With DFT-PBE, we obtain for Ga₂TiO₅ (space group C2/c, #15) (+0.8% uniaxial strain parallel to [010]) an electron effective mass m* of 1.26 mₑ.
Calculations on α-NaS (biaxially strained by +2% in the (0001) plane, cell otherwise fixed) with DFT (LDA) yield an electron effective mass m* of 0.37 mₑ.